Computed values

PBE run on nickel monosilicide (#198), lattice fixed to that of RuSi finished: average nearest-neighbour interatomic distance = 2.387 Å, average of the 13 shortest interatomic distances from the Ni site = 2.709 Å
PBEsol run on HgCd2Se3 (#119), lattice fixed to that of Cd2HgS3 finished: average nearest-neighbour interatomic distance = 2.530 Å, average of the 4 shortest interatomic distances from the Se site = 2.534 Å
PBEsol run on AgAl (#129), lattice fixed to that of AlCu finished: average nearest-neighbour interatomic distance = 2.547 Å, average of the 10 shortest interatomic distances from the Ag site = 2.619 Å
PBEsol run on Ga6AlAs7 (R3m), +3% uniaxial strain along [1-100], other dimensions held finished: average nearest-neighbour interatomic distance = 2.466 Å, shortest Al nearest-neighbour distance = 2.472 Å, longest Al bond length in the first coordination shell = 2.495 Å